DFT results

[HSE06] alpha-Al2O3 (space group R-3c), Si migration by the interstitial mechanism, path: the lowest for long-range travel, charge +4 (remark: depends on the cell's size; a rival form or path lies close; not checked against measurements): activation volume for migration (positive when the barrier increases with pressure) = 6.0 Å3, slope of migration energy vs. tensile biaxial strain in the (001) plane = -61 meV/%, smallest signed change in migration barrier per unit tensile strain over all orientations, uniaxial stress along [100] = -88 meV/%, max. dE_m/dε over orientations (uniaxial stress ∥ [100], tensile ε > 0) = 23 meV/%
[HSE06] hexagonal GaN, (Vac_Ga + As_N) complex, charge -2, spin 1/2, about Cs symmetry, nucleus: Ga with 3 N at 1.95 to 1.97 Å and 1 As at 2.36 Å, 2.36 Å from the atom with the most spin, mean of 2 alike (remark: the isotropic part lacks core polarization): Fermi contact term for ⁶⁹Ga = 82.7 MHz, b(⁶⁹Ga) (axial hf term, A∥ = a + 2b) = 12.1 MHz
[r²SCAN] a Ga dangling bond (backed by two As and one O) with added OH near the interface of Al2O3 on cation-terminated In0.5Ga0.5As(001), 0.4 Å into the In0.5Ga0.5As from interface 1, the upper cation-terminated (001) face of In0.5Ga0.5As against Al2O3 (remark: one site in one model; the site was built around H, so may be tight; a lower structure may be missing; not checked against measurements): passivation reaction energy (negative if exothermic) exchanging atoms with O2 molecules and H2 molecules (Fermi level at mid-gap of In0.5Ga0.5As) = -3.31 eV, passivation reaction energy (negative if exothermic) from H2O, releasing 1/2 H2 (Fermi level at mid-gap of In0.5Ga0.5As) = -0.82 eV
[r²SCAN+rVV10] amorphous TiO2 with 4.1 OH per nm², bis(ethylcyclopentadienyl)ruthenium adsorbed on a full inhibitor layer of 3-hexyne (bound by hexyne + H* → C6H11*; 2.7 per nm²), 1.46 nm² cell (remark: one patch of a glass that a learned potential made): shortest distance from the molecule's C to an inhibitor's H = 2.59 Å, vertical distance of the precursor's Ru above the undisturbed layer's highest heavy atom = 1.7 Å, net Bader charge of the adsorbed molecule = 0.00 e
[ωB97M-V//ωB97X-D3(BJ)] gaseous CH2CHC(CH2)2 (remark: not checked against measurements): AIE (cation rearranges) = 7.81 eV
[ωB97M-V//ωB97X-D3(BJ)] the gas-phase dissociative electron attachment e⁻ + POF2 → POF + F⁻ (remark: not checked against measurements): 0 K thermochemical limit for the reaction = -0.24 eV
[HSE06] InGaZnO4 (space group P2/m), (Vac_O + Vac_Ga) complex, cation-ordered structure, O site coordinated by 2 Ga + 2 Zn, average distance 2.03 Å, total magnetic moment 1 μB for q = +2 and 2 μB for q = +1, metastable configuration for q = +1 (remark: one charge is never the lowest (negative U); one charge would lose its carrier to a band; such barriers missed their lab check, and real ones can be far lower): classical barrier to hole trapping by the defect in charge state +1, from configuration-coordinate curves = 0.52 eV
[r²SCAN+rVV10//rev-vdW-DF2] reaction Ru(CH2CHCH2)(cod)* → Ru(cod)* + CH2CHCH2* on Ru(0001), cod: 1,5-cyclooctadiene (remark: this method puts whole depositions too far uphill): reaction energy E_rxn, non-interacting separate adsorbates = -0.25 eV
[transition-state theory with Eckart tunneling on CCSD(T)//ωB97X-D3(BJ)] vapor-phase oxidative addition (OA) step RhCl(PF3) + CH4 → RhH(CH3)Cl(PF3) (remark: the same calculation in ωB97M-V missed its lab check on rates; needs a change of spin, so may be far slower; may be far slower at low pressure; its basis overbinds saddles with such heavy atoms, so the barrier is probably too low): log10(k_∞/cm³ molecule⁻¹ s⁻¹) at 100 °C on the singlet surface = -10.8, log10(k_∞/cm³ molecule⁻¹ s⁻¹) at 200 °C on the singlet surface = -11.3, log10(k_∞/cm³ molecule⁻¹ s⁻¹) at 300 °C on the singlet surface = -11.5, log10(k_∞/cm³ molecule⁻¹ s⁻¹) at 400 °C on the singlet surface = -11.6
[HSE06 (partly with r²SCAN force constants) + T-matrix and Boltzmann transport] diamond-cubic Ge, point defect Hf_Ge, q = 0, Hf displaced into an interstitial–vacancy-like geometry, n_def = 1 × 10²⁰ cm⁻³ (remark: the same calculation in r2SCAN missed its lab check; rough, as its electronic state depends on the k-points): lattice thermal conductivity at 300 K with a boundary scattering length of 20 nm = 5.01 W m-1 K-1, lattice thermal conductivity at 300 K with a boundary scattering length of 100 nm = 7.38 W m-1 K-1, lattice thermal conductivity at 300 K with a boundary scattering length of 1000 nm = 9.48 W m-1 K-1
[transition-state theory on rev-vdW-DF2//r²SCAN+rVV10] a-HfO2 with a surface OH coverage of 6.7 per nm², MoO2Cl2 adsorbed on a full inhibitor layer of aniline (bound by aniline + OH* → C6H6N* + H2O; 4.2 per nm²), 1.19 nm² periodic slab, gas held at 10 Pa (remark: not checked against measurements; one patch of a glass that a learned potential made; with estimated vibrations): log10 of the equilibrium site occupancy (fraction of sites) by the intact molecule at 400 °C, neglecting reactions = -10.7
[transition-state theory with Eckart tunneling on PW6B95-D3(BJ)//ωB97X-D3(BJ)] exchange reaction AlH(CH3)2(g) + Zn(C2H5)2(g) → AlH(C2H5)(CH3)(g) + Zn(C2H5)(CH3)(g) (remark: not checked against measurements; part of the path wasn't followed, so the barrier may be higher; overstated, as the saddle lies below the reactants; another path may be far faster): log10 rate constant (cm3 molecule-1 s-1, 100 °C, high-P limit) = -9.9, log10 rate constant (cm3 molecule-1 s-1, 200 °C, high-P limit) = -10.9, log10 rate constant (cm3 molecule-1 s-1, 300 °C, high-P limit) = -11.6, log10 rate constant (cm3 molecule-1 s-1, 400 °C, high-P limit) = -12.1